1. alpha-beryllium oxide, Ar in an interstitial position (Ar(i)): HSE06 (remark: the guest may have taken a host atom's site) distance from the Ar atom to its nearest neighbour, Be (charge +2) 2.16 Å